Simulation summary

HSE06 run on m-hafnium oxide, iridium substitutional on hafnium (Ir_{Hf}), net spin 1 μB at charge -2 and 0 μB at charge -3 (remark: one charge is never the lowest (negative U)) finished: mass-weighted displacement ΔQ between the charge states (-2/-3) = 3.04 amu^½ Å, largest displacement of an atom between the charge states (-2/-3) = 0.15 Å